Simulation summary

We ran MACE-MPA-0 (machine-learned potential) on ScInGa2O6 (#146) (-2.4% uniaxial deformation along [1-100]) and found that its strain energy per atom is 4.167 meV per atom and its uniaxial stress (tension positive) is -4.963 GPa.

When FeCoNi (P3m1) (+2.4% shear strain between [0001] and [1-100]) is calculated with MEAM (force field), the strain energy per atom is 1.286 meV per atom and the shear stress is 1.494 GPa.

We ran DFT-r2SCAN on InGa2As3 (#156) (+1.6% isotropic strain within the (10-10) plane) and found that its strain energy per atom is 5.241 meV per atom and its avg. in-plane stress (+ = tension) is 2.055 GPa.

When AgCuAl2 (#187) (-1% isotropic strain within the (0001) plane) is calculated with PET-MAD-S 1.6 (machine-learned potential), the strain energy per atom is 1.644 meV per atom and the avg. in-plane stress (+ = tension) is -1.811 GPa.

We ran PET-OMAD-S (machine-learned potential) on HfTiMo2CN3 (#156) (+2.4% uniaxial deformation along [1-100]) and found that its strain energy per atom is 7.038 meV per atom and its uniaxial stress (tension positive) is 9.061 GPa.

We ran PET-OMat-S (machine-learned potential) on Mn3CoSi4 (#146) (-2% uniaxial deformation along [0001]) and found that its strain energy per atom is 4.841 meV per atom and its uniaxial stress (tension positive) is -6.870 GPa.

When ordered Cd0.5Zn0.5Se0.5Te0.5 (#25) (+2% isotropic strain within the (001) plane) is calculated with DFT (LDA), the strain energy per atom is 3.665 meV per atom and the avg. in-plane stress (+ = tension) is 1.123 GPa.

When ordered GaTe0.5Se0.5 (#187) (+0.8% uniaxial deformation along [1-100]) is calculated with PBEsol+D3(BJ), the strain energy per atom is 0.360 meV per atom and the uniaxial stress (tension positive) is 0.622 GPa.

We ran PET-OMat-S (machine-learned potential) on In2GaPSb2 (#44) (under +5.4% shear between [100] and [001]) and found that its strain energy per atom is 9.197 meV per atom and its shear stress is 1.777 GPa.

We ran DFT-PBE on ordered Hf0.5Zr0.5O2 (#115) (+0.5% isotropic strain within the (110) plane) and found that its strain energy per atom is 0.574 meV per atom and its avg. in-plane stress (+ = tension) is 1.844 GPa.

We ran rev-vdW-DF2 on ordered Hf0.4Zr0.6S1.4Se0.6 (#156) (+3% isotropic strain within the (0001) plane) and found that its strain energy per atom is 18.26 meV per atom and its avg. in-plane stress (+ = tension) is 4.118 GPa.

We ran MEAM (force field) on Mn2Fe3 (#69) (-2.4% isotropic strain within the (001) plane) and found that its strain energy per atom is 14.77 meV per atom and its avg. in-plane stress (+ = tension) is -8.659 GPa.

We ran MACE-MPA-0 (machine-learned potential) on Ti3PtSi4 (#6) (-4.5% uniaxial deformation along [001]) and found that its strain energy per atom is 6.512 meV per atom and its uniaxial stress (tension positive) is -3.276 GPa.

We ran MACE-MPA-0 (machine-learned potential) on ordered ZnS0.5Se0.5 (#156) (-1.5% isotropic strain within the (0001) plane) and found that its strain energy per atom is 4.182 meV per atom and its avg. in-plane stress (+ = tension) is -2.078 GPa.

We ran PET-MAD-S 1.6 (machine-learned potential) on Laves phase KBi2 (+1.2% isotropic strain within the (001) plane) and found that its strain energy per atom is 1.409 meV per atom and its avg. in-plane stress (+ = tension) is 0.517 GPa.

We ran MACE-MPA-0 (machine-learned potential) on a 2D form of ZrS2 (uniaxial strain of +4.8% in the sheet plane, transverse to the shortest primitive vector) and found that its strain energy per atom is 17.89 meV per atom and its uniaxial stress as force per unit width (positive for tension) is 2.934 N/m.